Calculated properties

PtCu4Al2 [R3m], +1.6% [0001] uniaxial strain
functional: DFT (LDA)
density of states within about 0.2 eV of the Fermi energy: 0.336 states/eV per atom

TiGeSi [Fdd2], +1.5% [010] uniaxial strain
functional: DFT-r2SCAN
density of states within about 0.2 eV of the Fermi energy: 0.357 states/eV per atom
E_strained − E_unstrained: 3.881 meV per atom
uniaxial normal stress (compression negative): 5.248 GPa